pristine Co(0001), ordered monolayer of the thiol C11H25NS (R-SH → RS* + ½ H2, R = 11-aminoundecyl), 4.76 molecules per nm², 1 per cell / rev-vdW-DF2 (remark: not checked against measurements) / SAM formation energy per molecule vs the unfunctionalized surface and gas-phase precursor (negative if exothermic): -2.67 eV / reaction energy per unit area relative to the uncoated surface and gas-phase molecules (negative = favorable): -12.7 eV/nm² / WF of the uncoated surface: 5.22 eV
ferroelectric orthorhombic HfO<sub>2</sub>, Sr<sub>Hf</sub>-N<sub>O</sub>, in its lowest form at each charge / DD-r²SCAN (remark: the supercell may bias an open shell's anisotropy; not checked against measurements) / dE_f/dε for biaxial strain in the (001) plane, tension positive, q = 0: -245 meV/% / formation energy change per unit tensile strain under [100] uniaxial stress, defect charge 0: -98 meV/%
La/H co-substituted polar orthorhombic HfO<sub>2</sub>, La at 6.25% of the cation sublattice and H at 3.12% of the anion sublattice, stress-free, one quasi-random Hf30La2O62H2 cell / r²SCAN+rVV10 / average Bader charge of La: 2.12 e / average Bader charge of Hf: 2.72 e / average Bader charge of O: -1.36 e / average Bader charge of H: -0.63 e
KTaO<sub>3</sub> with the perovskite structure, (110) film at -2% biaxial strain, space group Cmmm / DFT-LDA (remark: not checked against measurements) / energy cost of straining the stress-free cell: 69.8 meV per formula unit / average biaxial stress (+ tensile, − compressive): -9.3 GPa
Si(100)-(2×1) with two F atoms per dimer, one at each end, C atom (in C2H6N; bonded to 3 H and N; one of 2 alike) of reacted HfCp(NMe2)3 (split into C9H17FHfN2 (with F from the slab, with no bond to the surface) and C2H6N (on Si)), coverage 0.85 per nm² / r²SCAN ΔSCF on r²SCAN+rVV10 geometries (remark: not checked against measurements; other products may be lower) / BE(C 1s) − BE(C 1s of C bound to 3 H and one N in gas-phase HfCp(NMe2)3): 0.39 eV / initial-state component of the C 1s chemical shift with respect to C with one N and 3 H neighbours in cyclopentadienyl tris(dimethylamino)hafnium vapour: 1.70 eV / final-state contribution to the C 1s core-level shift relative to C bonded to 3 H and N in gas-phase HfCp(NMe2)3: -1.31 eV
bare AlN (11-20) surface, reaction Ga(C2H5)3(g) → Ga(C2H5)2* + C2H5* (dissociative adsorption; Ga(C2H5)2 goes to the N atom and C2H5 to the Al atom) at two bonded surface atoms (bare Al and bare N), 1.07 nm² cell / r²SCAN+rVV10 / Δμ<sub>⊥</sub> per cell (TS minus unreacted surface, positive toward vacuum): 0.42 e Å / Δμ⊥ of the cell (outward), products adsorbed relative to the surface before the step: 0.40 e Å
SiC (P6<sub>3</sub>mc, No. 186), interstitial Li at the core of the basal 30° Shockley partial dislocation with C core atoms, 4H polytype, Burgers vector 1/3⟨1-100⟩, line along ⟨11-20⟩, glide plane (0001), core structure: glide set, with its core atoms paired along the line, one defect per 12.3 Å of line / r2SCAN meta-GGA / nearest-neighbor distance of Li in bulk, q = +1: 1.89 Å / Löwdin charge of Li in the bulk, charge state +1: 0.79 e
clean C54 TiSi<sub>2</sub>(001) surface, C atom (bonded to H, 2 C and Zr; one of 5 alike) of intact adsorbed ZrCp(NMe2)3, coverage 0.64 per nm² / r²SCAN on r²SCAN+rVV10 geometries (remark: the thin slab distorts; the surface is metastable, as it has a lower form; at best metastable, as a reacted form is lower) / net Bader charge of the carbon atom in the ground state: -0.09 e / range of initial-state C 1s core-level shifts among like atoms (max − min): 0.06 eV
Si<sub>0.5</sub>Ge<sub>0.5</sub>(100)-(2×1) with one Cl per dimer atom, etch step (*Si)GeCl3 + Cl(g) → *Si• + GeCl4(g) (Cl• breaking the last Ge-Si back bond, from the Ge side; once the site has reacted with 2 Cl2), at a site where one Ge atom starts bonded to Cl at 2.17, Cl at 2.17, Cl at 2.17, Si at 2.52 Å, 1.22 nm² cell / RPBE//r²SCAN+rVV10 (remark: not checked against measurements; includes the strain of a crowded layer; its electronic state is in doubt; one random arrangement of the alloy) / product desorption energy: -0.20 eV
bixbyite In<sub>2</sub>O<sub>3</sub> (Ia-3, No. 206), W<sub>In</sub>-C<sub>O</sub>, charge +3, on the In site with 6 O at 2.13 to 2.23 Å, atom: O with 1 C at 1.53 Å, 1 W at 2.01 Å and 1 In at 2.47 Å, 1.5 Å from the defect / HSE06 ΔSCF on r²SCAN geometries (remark: such values missed their lab check) / O 1s core-level shift (CLS) referenced to the ideal bulk crystal: 3.08 eV
H<sub>2</sub>(ads) → 2 H(ads) on Cp-covered Rh(211) (2.2 Cp nm⁻²), 1.78 nm² cell / harmonic transition-state theory on optB88-vdW//rev-vdW-DF2 (remark: the same calculation in rev-vdW-DF2 missed its lab check on clean surfaces' barriers; the layer rearranges into a higher form than its reference, and a lower one may exist; it may split as it lands) / lg(k<sub>fwd</sub>/s⁻¹) at 200 °C: 10.2 / lg(k<sub>fwd</sub>/s⁻¹) at 300 °C: 10.8 / lg(k<sub>fwd</sub>/s⁻¹) at 400 °C: 11.3
monolayer GaInS<sub>3</sub> in the α-In<sub>2</sub>Se<sub>3</sub> structure with atomic sequence S–Ga–S–In–S from bottom to top, relaxed from a polar start, fourfold metal below and sixfold above / HSE06 on r²SCAN+rVV10 geometries (remark: not checked against measurements) / vertical 2D polarization (up is positive): -15.99 pC/m / vacuum-to-vacuum electrostatic potential step (top minus bottom): -1.806 V
Co6 adsorbed on NH<sub>2</sub>-terminated α-cristobalite SiO<sub>2</sub>(101) with 4.9 groups per nm², lowest heaped or upright form / r²SCAN+rVV10 (remark: may include a change of the surface itself; the surface is metastable, as it has a lower form) / minimum intra-cluster Co-Co bond length: 2.25 Å / shortest distance to a surface N atom: 2.10 Å / Q<sub>Bader</sub> of the cluster: -0.06 e / μ<sub>spin</sub>(cluster), Hirshfeld: 13.7 Bohr magnetons / cluster–support adhesion energy, E<sub>adh</sub> (gas-phase cluster fixed in the adsorbed geometry as reference, positive for binding): 2.14 eV
reaction CH3* → CH2* + H* on Si-terminated TaSi2(10-12) precovered with 7.9 CH3 per nm², 1.53 nm² cell / optB88-vdW//rev-vdW-DF2 (remark: the same calculation in rev-vdW-DF2 missed its lab check on clean surfaces' barriers; the surface itself rearranges; the layer rearranges into a higher form than its reference, and a lower one may exist; the layer has a lower arrangement that the search missed) / activation energy from the adsorbed reactant: 0.59 eV
rhombohedral LaAlO<sub>3</sub> (R-3c, No. 167), N<sub>O</sub>-Mg<sub>Al</sub>, in its lowest form at each charge / r2SCAN meta-GGA (remark: rough, as the host's stress is far from linear; one charge would lose its carrier to a band; not checked against measurements) / d(E<sub>T</sub> − E<sub>V</sub>)/dp, +4/+3 level: -15 meV/GPa / d[E<sub>C</sub> − ε(+4/+3)]/dP: 9 meV/GPa
amorphous In-Ga-O with In:Ga = 1:5, Ga atom (bonded to 4 O at 1.78 to 1.94 Å), defect-free, quenched sample 6 / LAK on r²SCAN geometries (remark: such values missed their lab check; a learned potential made the glass; the sign means little, as η is near 1) / ⁷¹Ga quadrupolar coupling constant C_Q: -17.2 MHz